r2SCAN+rVV10 gives C12H10N2O5 (P-1) an E_f of -0.26 eV/atom.
r²SCAN gives EuSc2O4 (Fd-3m) an E_f of -3.61 eV/atom.
r2SCAN+rVV10 shifted to the HSE06 gap gives PbNpBr6 (C2/m) a refractive index along the b axis at 589 nm of 2.05, a refractive index at 589 nm at 41° to the c axis of 2.16 and a refractive index at 589 nm for light polarized at 24° to a of 2.19.
r²SCAN predicts that Ir2AuIn4 (R-3m) has a d_NN(Ir–In) of 2.72 angstrom and a d_NN(Ir–Au) of 2.75 angstrom.